First-principles data

According to RPBE//rev-vdW-DF2, H elimination from adsorbed cyclo[CH2CH2CH2CHCH] to adsorbed cyclo[CH2CH2CHCHCH] plus adsorbed H on the Si-terminated CoSi2(111) surface (remark: not checked against measurements) has a reaction energy at infinite separation of the adsorbed species of 0.22 eV. At the rev-vdW-DF2//r2SCAN+rVV10 level, the reaction Hf(NMe2)4 → Hf(NMe2)3* + NMe2* (Hf(NMe2)4 = tetrakis(dimethylamido)hafnium) at a full inhibitor layer of trimethylamine (bound by NMe3 → C3H8N* + ½ H2; 3.2 per nm²), less one molecule per cell, on clean Ru(0001) surface (1.57 nm² periodic slab model) (remark: not checked against measurements; the inhibitors move aside, over an unknown barrier) shows a reaction energy with the products still adsorbed, referenced to the separated reactants of -0.24 eV. According to RPBE//rev-vdW-DF2, the reaction Si2* → 2 Si* on Si-terminated TaSi2(10-12) (remark: not checked against measurements; the surface itself rearranges) has a reaction energy at infinite separation of the adsorbed species of 0.15 eV. At the ωB97M-V//r2SCAN+rVV10 level, the reaction N-H* + GeH4 → N-GeH3* + H2 on a-Si2N2O surface with 1.7 NH2 nm⁻², 3.4 OH nm⁻² and 3.4 NH nm⁻² (1.18 nm² periodic slab model) (remark: not checked against measurements; its edge-sharing tetrahedra may be unusually reactive; one patch of a glass that a learned potential made; the slab has a lower form) shows a reaction energy with the products still adsorbed, referenced to the separated reactants of -0.03 eV, an E(separated products) − E(separated reactants) of 0.06 eV and an E_des of the gaseous product of 0.08 eV. According to r2SCAN+rVV10//rev-vdW-DF2, the reaction MoCp2Cl2* + BH2* → MoCp2Cl* + BH2Cl* on Mo(110) (remark: this method puts whole depositions too far uphill) has a reaction energy at infinite separation of the adsorbed species of -2.41 eV. At the r2SCAN+rVV10 level, the etch step (*O)3Si(CH3) + HF(g) → (*O)3SiF + CH4(g) (HF replacing CH3) on amorphous SiO2 with 4.1 Si-CH3 per nm² (1.45 nm² cell, Si site starting with 1.62, 1.64 and 1.67 Å bonds to O and one 1.85 Å bond to C) (remark: not checked against measurements; may include the release of crowding strain; one patch of a glass that a learned potential made; one site of one small amorphous model) shows an energy of reaction between the separated reactants and the separated products of -1.73 eV, an energy of the adsorbed product state with respect to the separated reactants of -1.92 eV and a desorption energy of the volatile product of 0.19 eV. According to r2SCAN+rVV10//rev-vdW-DF2, O2* dissociation to 2 O* on the Ir(111) surface covered with 1.2 EtCp per nm² (periodic surface cell of 1.61 square nanometres) (remark: not checked against measurements) has a reaction energy at infinite separation of the adsorbed species of -2.36 eV. According to optB88-vdW//rev-vdW-DF2, the reaction Ni(EtCp)2* → Ni(cyclo[C(CHCH3)CHCHCHCH])(EtCp)* + H* on Ni/Si-terminated NiSi(111) (remark: this method puts whole depositions too far uphill) has a reaction energy at infinite separation of the adsorbed species of -1.55 eV. According to r2SCAN+rVV10//rev-vdW-DF2, the reaction cyclo[CH(O)CH2CH2CHCHCH2CH2CH]* + O* → cyclo[CCH2CH2CH(O)CHCH2CH2CH]* + OH* on Rh(211) (remark: not checked against measurements; the slab's lower magnetic state isn't used) has a reaction energy at infinite separation of the adsorbed species of -0.36 eV. At the optB88-vdW//rev-vdW-DF2 level, the reaction Al(N(CH3)2)2(Cp)* → Al(N(CH3)2)2* + (Cp)* on Al-terminated θ-CuAl2(001) (remark: this method puts whole depositions too far uphill) shows a reaction energy at infinite separation of the adsorbed species of -0.13 eV. According to r2SCAN+rVV10//rev-vdW-DF2, the reaction between adsorbed CpTiCl3 and adsorbed AlH3 to form adsorbed CpTiCl2 and AlH3Cl on γ-TiAl(110) with Al termination (remark: this method puts whole depositions too far uphill; the energy of spin polarization is rev-vdW-DF2's; a bond is so stretched that an adsorbate may be little more than its pieces; the slab's lower magnetic state isn't used) has a reaction energy at infinite separation of the adsorbed species of -1.60 eV. According to rev-vdW-DF2, the reaction Pt(MeCp)(CH3)3* → Pt(MeCp)(CH2)(CH3)2* + H* on Pt(111) (remark: this method puts whole depositions too far uphill) has a reaction energy at infinite separation of the adsorbed species of -1.52 eV.